First-principles data

DFT (r2SCAN) run on HgSTe4 (Pmmn) finished: unit cell dimension a = 6.104 Å, cell length b = 8.672 Å, c lattice constant = 7.498 Å, density ρ = 6.217 g/cc, average nearest-neighbor distance = 2.747 Å, shortest Hg–X distance (X in the first shell) = 3.085 Å
DFT (PBEsol) run on SnSi6C7 (R3m, #160), uniaxially strained by -0.75% along [0001] finished: calculated minimum direct band gap = 2.073 eV